{"compound": "intermetallic Rh4NiPtAl6", "space_group": "No. 12", "method": "PBEsol", "formation energy [eV/atom]": -0.98}
{"compound": "CaPdP (calcium palladium phosphide)", "space_group": "No. 194", "method": "TM", "formation energy [eV/atom]": -0.95}